DFT results

1. AgGaSeS (I2_12_12_1, No. 24): r2SCAN nearest-neighbour bond length d(Ga–S) 2.30 Å, nearest-neighbour bond length d(Ga–Se) 2.41 Å, nearest-neighbour bond length d(Ag–S) 2.55 Å
2. NiAs-type IrSn (P6_3/mmc, No. 194): r2SCAN nearest-neighbour bond length d(Ir–Sn) 2.70 Å
3. Ge2Sb2Se5 (P-3m1): r2SCAN+rVV10 nearest-neighbour bond length d(Sb–Se) 2.78 Å, nearest-neighbour bond length d(Ge–Se) 2.79 Å
4. Ca3CoRhO6 (R-3c): r2SCAN nearest-neighbour bond length d(Rh–O) 2.00 Å, nearest-neighbour bond length d(Co–O) 2.12 Å, nearest-neighbour bond length d(Ca–O) 2.31 Å
5. YTi4N6 (Cmcm, No. 63): r2SCAN nearest-neighbour bond length d(Ti–N) 1.90 Å, nearest-neighbour bond length d(Y–N) 2.31 Å
6. Bi2Al4O9 (Pbam, No. 55): r2SCAN nearest-neighbour bond length d(Al–O) 1.74 Å, nearest-neighbour bond length d(Bi–O) 2.15 Å
7. ScH2Br (R-3m): r2SCAN+rVV10 nearest-neighbour bond length d(Sc–H) 2.02 Å, nearest-neighbour bond length d(Sc–Br) 2.74 Å
8. iodyl disulfate (P2_1/c, No. 14): r2SCAN+rVV10 nearest-neighbour bond length d(S–O) 1.43 Å, nearest-neighbour bond length d(I–O) 1.75 Å
9. CaMn8S16 (P-3m1, No. 164): r2SCAN+rVV10 nearest-neighbour bond length d(Mn–S) 2.34 Å, nearest-neighbour bond length d(Ca–S) 2.79 Å
10. Ca2FeAlPO3 (P4/nmm, No. 129): r2SCAN nearest-neighbour bond length d(Al–O) 1.79 Å, nearest-neighbour bond length d(Ca–O) 2.26 Å, nearest-neighbour bond length d(Fe–P) 2.27 Å
11. Ta2Te2Se (C2/m, No. 12): r2SCAN+rVV10 nearest-neighbour bond length d(Ta–Se) 2.58 Å, nearest-neighbour bond length d(Ta–Te) 2.77 Å
12. Ba3In2P4 (C2/c, No. 15): r2SCAN+rVV10 nearest-neighbour bond length d(In–P) 2.57 Å, nearest-neighbour bond length d(Ba–P) 3.14 Å
13. Zr2NiP (P21/m): r2SCAN nearest-neighbour bond length d(Ni–P) 2.30 Å, nearest-neighbour bond length d(Zr–Ni) 2.66 Å, nearest-neighbour bond length d(Zr–P) 2.71 Å
14. Li2Pt3B (P4_332, No. 212): r2SCAN nearest-neighbour bond length d(Pt–B) 2.16 Å, first-neighbor distance r(Li–Li) 2.59 Å
15. Ag2VF8 (C2/m, No. 12): r2SCAN+rVV10 nearest-neighbour bond length d(V–F) 1.77 Å, nearest-neighbour bond length d(Ag–F) 2.20 Å
16. platinum(II) oxide (P4_2/mmc, No. 131): r2SCAN nearest-neighbour bond length d(Pt–O) 2.04 Å
17. BiO(IO3) (Pca21): r2SCAN+rVV10 nearest-neighbour bond length d(I–O) 1.83 Å, nearest-neighbour bond length d(Bi–O) 2.27 Å
18. WNi6Ga (P4/mmm, No. 123): r2SCAN first-neighbor distance r(Ni–Ni) 2.51 Å, nearest-neighbour bond length d(W–Ni) 2.51 Å, nearest-neighbour bond length d(Ni–Ga) 2.52 Å
19. Ba6Au2Al (Fmmm, No. 69): r2SCAN+rVV10 nearest-neighbour bond length d(Ba–Au) 3.37 Å, nearest-neighbour bond length d(Ba–Al) 3.48 Å
20. 1T-niobium diselenide: r2SCAN+rVV10 nearest-neighbour bond length d(Nb–Se) 2.60 Å
21. yttrium oxycyanamide (P-3m1, No. 164): r2SCAN nearest-neighbour bond length d(C–N) 1.23 Å, nearest-neighbour bond length d(Y–O) 2.22 Å
22. CeNiSi2 (Cmcm, No. 63): r2SCAN nearest-neighbour bond length d(Ni–Si) 2.30 Å, nearest-neighbour bond length d(Ce–Si) 3.08 Å
23. Ba3B6O11F2 (P21): r2SCAN nearest-neighbour bond length d(B–O) 1.37 Å, nearest-neighbour bond length d(Ba–F) 2.53 Å
24. rock-salt SnSe (Fm-3m): r2SCAN+rVV10 nearest-neighbour bond length d(Sn–Se) 2.99 Å
25. Mo2AlC (R3m, No. 160): r2SCAN nearest-neighbour bond length d(Mo–C) 2.11 Å, nearest-neighbour bond length d(Mo–Al) 2.76 Å
26. Sr2P2Se6 (R-3, No. 148): r2SCAN+rVV10 nearest-neighbour bond length d(P–Se) 2.19 Å, nearest-neighbour bond length d(Sr–Se) 3.12 Å
27. ordered W0.25Mo0.75S2 (P-6m2, No. 187): r2SCAN+rVV10 nearest-neighbour bond length d(Mo–S) 2.40 Å, nearest-neighbour bond length d(W–S) 2.41 Å
28. LuSeI (Pmmn): r2SCAN+rVV10 nearest-neighbour bond length d(Lu–Se) 2.77 Å, nearest-neighbour bond length d(Lu–I) 2.97 Å
29. TaHS2 (R3m): r2SCAN+rVV10 nearest-neighbour bond length d(Ta–H) 1.92 Å, nearest-neighbour bond length d(H–S) 2.51 Å, nearest-neighbour bond length d(Ta–S) 2.52 Å
30. PdTeBr2 (P-1, No. 2): r2SCAN+rVV10 nearest-neighbour bond length d(Pd–Br) 2.58 Å, nearest-neighbour bond length d(Pd–Te) 2.58 Å, nearest-neighbour bond length d(Te–Br) 2.64 Å
31. CuPt2S4 (P2/m, No. 10): r2SCAN nearest-neighbour bond length d(Cu–S) 2.28 Å, nearest-neighbour bond length d(Pt–S) 2.33 Å
32. gallium selenide (C2/m, No. 12): r2SCAN+rVV10 first-neighbor distance r(Ga–Ga) 2.44 Å, nearest-neighbour bond length d(Ga–Se) 2.47 Å